PBEsol predicts that the (11-20) surface plane of trigonal Mn<sub>2</sub>O<sub>6</sub>Pb (P-31m, trigonal) (4.9 Å thin film) (remark: not the ground state) has an E<sub>vac</sub> − E<sub>CBM</sub> of 5.7 eV.